When gaseous RuS3 (name: ruthenium trisulfide) is calculated with ωB97M-V//ωB97X-D3(BJ), the S 3p share of the extra electron's orbital in the relaxed anion is 61 %, the Ru 4d share of the extra electron's orbital in the relaxed anion is 38 % and the root-mean-square radius of the extra electron's orbital in the relaxed anion is 1.9 Å.
We ran DFT-PBEsol on an atomic S adsorbate on the (100)-oriented surface of Cu in Fm$\bar{3}$m (unreconstructed vicinal (9 $\bar{1}$ 1) face with terraces 11.4 Å across, ledges along [011] decorated with one S per 7.6 Å, each binding to 2 edge-row Cu and 2 terrace Cu) (remark: not checked against measurements) and found that its energy relative to its best terrace site is -0.02 eV.
When an O atom (neighbours Ga at 1.84 Å (which has 4 O), In at 2.19 Å (6 O), In at 2.28 Å (6 O), Zn at 2.35 Å (5 O); 2.68 Å from the defect) at an O vacancy (charge +2; the missing O was bonded to 2 In and 1 Zn; nearest metals Zn at 2.2 Å, In at 2.3 Å, In at 2.7 Å, Zn at 3.2 Å and In at 3.3 Å) in amorphous In-Ga-Zn oxide (In:Ga:Zn = 5:1:3) is calculated with LAK ΔSCF on r2SCAN geometries (remark: not checked against measurements; a learned potential made the glass; without the cell's charged background, about 0.2 eV higher per unit of positive charge), the core-level O 1s binding-energy shift (relative to its element's mean in the defect-free film) is 0.42 eV.
When free-standing defect-free H-phase WSe$_2$ monolayer with one Pd adatom, at 4% biaxial tensile strain is calculated with r2SCAN+rVV10 (remark: not checked against measurements), the barrier to pass through the sheet from where it lands is 2.21 eV.
We ran DFT-r2SCAN on interstitial H in amorphous In-Ga-Zn oxide (In:Ga:Zn = 2:2:1) (mean over O sites bonded to 3 In + 1 Ga) (remark: a learned potential made the glass; not checked against measurements) and found that its energy relative to the average O site (charge +1) is 0.18 eV.
We ran PBEsol on r2SCAN+rVV10 geometries on Al in place of Hf paired with a vacancy of O at the 180° domain wall on (010) in polar orthorhombic (Pca21) HfO2 (with the tetragonal pattern reversed and the polar layers in register, which is locally Pbca, charge +1, defect at (0, 0, 0) and (0.25, -0.25, -0.25) of the non-polar parent's cell, 3-fold O site, one defect per 53 Å² of wall) (remark: not checked against measurements; uncorrected for its images' field, which can attract the wall) and found that its binding energy to the wall (positive if they attract) is -0.004 eV and its size of its energy difference between the two domains is 0.710 eV.
We ran DFT-r2SCAN on an O atom (bonded to 2 Ga and 1 Zn; 3.66 Å from the defect) at interstitial H (charge -1; as H on metal; nearest metals Ga at 1.6 Å, Zn at 2.4 Å, Ga at 3.0 Å, Ga at 3.2 Å and Zn at 3.3 Å) in amorphous Ga-Zn-O with Ga:Zn = 1:1 (remark: not checked against measurements; a learned potential made the glass; usually not the lowest form at this charge; without the cell's charged background, about 0.2 eV higher per unit of positive charge; with the core hole its sign may differ) and found that its initial-state O 1s binding-energy shift (relative to its element's mean in the defect-free film) is 0.32 eV and its initial-state O 1s binding-energy shift (relative to the same atom without the defect) is 0.04 eV.
We ran rev-vdW-DF2 on a single N-for-W substitution in the uppermost atomic plane of W(100) (N does not stay on-site when relaxed) (remark: metastable, as the impurity lies over 1 eV lower away from the site) and found that its height of N above the clean surface's top atoms is -1.09 Å, its displacement of N from the lattice site is 1.12 Å, its distance from N to the nearest W is 2.12 Å, its Bader charge of N is -1.42 e and its largest displacement of a host atom is 0.46 Å.